Crystal & Space group & Case & Method & Remark & Result \\
\hline
glassy Y$_{2}$O$_{3}$ & - & reaction Y-O + HCl → Y-Cl + H-O of one molecule with one Y-O bond, d(Y–O) = 2.27 Å, bond selected for a low-lying product, attacked Y 7-fold coordinated by O, leaving O 4-fold coordinated by Y, angles 93°, 123°, 133° to the bond & r2SCAN+rVV10 & this method missed its lab check on reaction energies; a learned potential made the glass; other bonds change too; the search is unsure in glasses with a metal; the molecule falls apart with no barrier; the attacked bond doesn't fully break; includes a lasting rearrangement of the glass; includes a settling of the glass itself & reaction free energy (25 °C, 1 bar of each gas) -1.67 eV; reaction free energy (400 °C, 1 bar of each gas) -1.06 eV; reaction free energy (900 °C, 1 bar of each gas) -0.27 eV \\
HfO$_{2}$ & - & Hf primary knock-on atom (PKA), m-phase baddeleyite, axes a < b < c, monoclinic angle 99°, bound to 7 O, 192-atom cell, 0 K, struck atom sent about 3° off [010], 38° away from pointing at a bonded neighbour, impact parameter 1.3 Å relative to the O atom 1.6 Å in front, one simulation at a recoil energy of 42.8 eV & r2SCAN molecular dynamics & - & number of displaced atoms remaining (interstitial, off-site or antisite) 2; number of atoms that replaced another atom of the same element 0.00; final displacement of the primary knock-on atom 3.1 Å \\
extra Ir atom in borophosphosilicate glass with 3 B and 2 P per 14 Si & - & total cell charge +2, mean over cells of the lowest-energy site & DFT-r2SCAN & the glass is a bond-switching model & net atomic charge of Ir from Bader analysis 1.19 e; total magnetic moment 2 Bohr magnetons \\
the transition state of the gas-phase protolysis MoCl4 + PH3 → Mo(PH2)Cl3 + HCl & - & triplet path & ωB97X-D3(BJ) & - & unsigned imaginary frequency ν$_{i}$ 1008 cm^-1; Hirshfeld group charge Q of the atoms originating from the first reactant -0.17 e; spin density summed over the first reactant's atoms 1.96 \\
amorphous In-Ga-Zn-O (In:Ga:Zn = 2:1:1) & - & O atom (bonded to 2 In, 1 Ga and 1 Zn; 2.80 Å from the defect) at an O vacancy holding one H (charge -1; as H on metal; the missing O was bonded to 3 In and 1 Zn; nearest metals Zn at 1.7 Å, In at 1.9 Å, In at 2.0 Å, In at 2.4 Å and Ga at 3.7 Å) & DFT-r2SCAN & not checked against measurements; a learned potential made the glass; it may ionize in a larger cell; metals trap two of the electrons, and in HSE06 such forms are almost never as stable as charge +1; without the cell's charged background, about 0.2 eV higher per unit of positive charge; with the core hole its sign may differ & initial-state O 1s binding energy relative to the average for oxygen in the defect-free film 0.44 eV; initial-state chemical shift of the O 1s XPS binding energy from the same atom's defect-free value -0.15 eV \\
Hf_Zn defect near the interface between amorphous HfO$_{2}$ and the amorphous InGaZn$_{4}$O$_{7}$ beneath it & - & site in the amorphous InGaZn$_{4}$O$_{7}$ film, 4.1 Å off interface 1, CN = 4 (O) & DFT-HSE06 & one site in one model & total spin moment in charge state +2 0.00 Bohr magnetons; shortest bond length of the Hf atom, to O, charge state +2 2.010 Å; partial charge of the hafnium atom from intrinsic atomic orbitals, charge state +2 1.49 e \\
amorphous In-Ga-Zn oxide (In:Ga:Zn = 1:1:4) & - & O atom (bonded to 3 Zn at 1.89 to 1.95 Å), defect-free, quenched sample 6 & r2SCAN with semicore states & such values missed their lab check; a learned potential made the glass & ¹⁷O QCC (C_Q) 4.65 MHz \\
the gas-phase protolysis Hf(OH)3Cl + H2O → Hf(OH)4 + HCl & - & - & PBE0-D3(BJ)//ωB97X-D3(BJ) & the same calculation in ωB97M-V missed its lab check on activation energies; the saddle lies below the separated products & enthalpic barrier at 298 K from infinitely separated reactants along the singlet reaction path 17.2 kJ/mol \\
wurtzite BeO & - & Pt interstitial (Pt$_{\mathrm{i}}$) & DD-RSH-CAM & a lower state may be missing; spin-orbit coupling matters here, and is left out; less sure for a partly filled d or f shell; the host's gap may be too wide; this method missed its lab check & transition level ε(4+/3+) measured from the VBM 3.12 eV; transition level ε(4+/3+) measured down from the CBM 8.54 eV; transition level ε(3+/2+) measured from the VBM 3.67 eV; transition level ε(3+/2+) measured down from the CBM 7.99 eV; transition level ε(2+/+) measured from the VBM 4.00 eV; transition level ε(2+/+) measured down from the CBM 7.66 eV \\
NbC & Fm$\bar{3}$m, #225 & Au diffusion via vacancies, on the C sublattice, in a pair with one C vacancy & DFT-r2SCAN & not checked against measurements; activation energies built on it missed their lab check & 3D migration barrier 3.38 eV; E$_{saddle}$,max (solute hops) − E$_{min}$ (solute–vacancy pair) 3.08 eV \\
added argon atom in amorphous TaN & - & ensemble average over cells, tunneling effects ignored & PBEsol + harmonic transition-state theory on rescaled r2SCAN geometries and vibrations & not checked against measurements; a saddle's energy may be too low, if the glass itself settled; leaves out a cell with no converged saddle; for H in metallic glasses such barriers are mostly above the measured ones; a learned potential made the glass; may be off by several orders of magnitude & log₁₀[D(25 °C)/(m²/s)] -96.3; log₁₀[D(100 °C)/(m²/s)] -78.4; log₁₀[D(400 °C)/(m²/s)] -46.7 \\
reaction Al(CH3)(Cp)* → Al(CH3)* + (Cp)* on Al/Ru-terminated RuAl(110) & - & - & harmonic transition-state theory on optB88-vdW//rev-vdW-DF2 & the same calculation in rev-vdW-DF2 missed its lab check on barriers; an adsorbate's ring lies on the surface, and has nearly left its metal & log10 of the forward rate coefficient in s⁻¹ at 200 °C 12.0; log10 of the forward rate coefficient in s⁻¹ at 300 °C 12.2; log10 of the forward rate coefficient in s⁻¹ at 400 °C 12.3 \\
wurtzite-phase ZnO(0001) ALD starting surface with 5.6 bridging hydroxyls (OH) per nm² & - & reaction O-ZnEt* + H2O2 → O-Zn(OEt)* + H2O (oxidant's insertion; following O-H* + ZnEt2 → O-ZnEt* + C2H6; the grafted Zn is bonded to one O and one OH of the surface), A = 1.08 nm² per surface cell & RPBE//r2SCAN+rVV10 & not checked against measurements; the polar slab has an unscreened field & precursor-state adsorption energy before reaction (negative = bound) -0.64 eV \\
Zn at the Σ5 (310)[001] symmetric tilt grain boundary in bcc W & - & substituting for W, 1.26 solute atoms per nm² & PBEsol + Landauer transport & the same calculation in r2SCAN missed its lab check on pure metals' clean boundaries; may not be converged & solute contribution to the specific grain boundary resistance 0.16 fΩ m²; resistance-area product 1.19 fΩ m²; average electron reflection coefficient 53.1 %; ballistic Landauer conductance per unit area 0.4463 ×10¹⁵ S/m² \\
[Ce(NO$_{3}$)(OH)(H$_{2}$O)$_{6}$]²⁺(aq) & - & distorted capped square antiprismatic, singlet, ligand bound by 2 O; ligand, in any protonation state: nitrate & ωB97M-V/SMD//B3LYP-D4 with no outer waters & - & Ce charge in Knizia's intrinsic atomic orbital scheme 1.41 e; IAO charge on the NO$_{3}$ ligand -0.57 e; mean IAO partial charge on the H₂O ligands 0.22 e; intrinsic atomic orbital (IAO) charge of the hydroxo ligand -0.13 e; charge of the most positive hydrogen atom in the intrinsic atomic orbital basis 0.438 e \\
aqueous cleavage of the Si-H bond of SiH(CH3)2-H (a cluster model of hydrogen-rich SiC or SiCO) by water & - & direct mechanism in pure water, no adduct, 3 extra explicit H2O & LC-ωPBE-D3(BJ)/SMD//B3LYP-D4 & this method missed its lab check & G(reactant complex) − G(separated reactants) at 25 °C 21.3 kJ/mol; transition-state Gibbs energy with respect to the separated reactants at 25 °C (Si-O bond forming, Si-H bond breaking, 4 hydrogen transfers) 147.3 kJ/mol; Gibbs free energy of the product complex relative to the separated reactants at 25 °C -52.9 kJ/mol \\